First-principles data

When Ba₂TiRuO₆ (P4/mmm) (-1.5% biaxial strain in (001), no Poisson relaxation) is calculated with PET-OMat-S (machine-learned potential), the E_strain is 7.329 meV/atom and the avg. in-plane stress (+ = tension) is -6.203 GPa. We ran rigid-ion Morse (force field) on perovskite GdScO₃ (under biaxial strain of -1% in the (001) plane) and found that its E_strain is 2.376 meV/atom and its avg. in-plane stress (+ = tension) is -3.050 GPa. We ran WC on Al3PAs2 (P3m1) (+1% biaxial strain in the (0001) plane) and found that its E_strain is 2.261 meV/atom and its avg. in-plane stress (+ = tension) is 1.625 GPa. We ran PET-OMAD-S (machine-learned potential) on Na₂CO₃ (P6₃/mmc) (under biaxial strain of +1.5% in the (0001) plane) and found that its E_strain is 2.073 meV/atom and its avg. in-plane stress (+ = tension) is 1.758 GPa. When ZrW₂ (Fd-3m) (under biaxial strain of -1.2% in the (001) plane) is calculated with EAM (force field), the E_strain is 6.259 meV/atom and the avg. in-plane stress (+ = tension) is -4.585 GPa. We ran PET-MAD-S 1.6 (machine-learned potential) on rhombohedral GeSe (R3m) (under biaxial strain of +1% in the (0001) plane) (remark: doubtful: it relaxed to a cell whose proportions differ from the given one's by over 8%) and found that its E_strain is 1.135 meV/atom and its avg. in-plane stress (+ = tension) is 0.688 GPa. When RuPd₂NiSi₄ (Pm) ([100] axis strained by +2.4%, remaining dimensions unchanged) is calculated with MACE-MPA-0 (machine-learned potential), the E_strain is 6.683 meV/atom and the axial stress under uniaxial loading (tensile positive) is 6.192 GPa. When a freestanding sheet of Bi₂ScSbSe₂Te₄ (biaxial in-plane strain ε = +6%) is calculated with MACE-MPA-0 (machine-learned potential), the E_strain is 41.48 meV/atom and the mean in-plane 2D stress (positive = tensile) is 2.997 N/m.